With DFT-HSE06, we obtain for Cr3TeBr7 [P3m1] a calculated smallest valence-to-conduction band separation at the same k-point of 2.40 eV and a calculated fundamental gap including spin–orbit effects of 2.15 eV.

Calculations on CrHP2O7·7H2O [P-1] with DFT-HSE06 yield a calculated smallest valence-to-conduction band separation at the same k-point of 5.73 eV.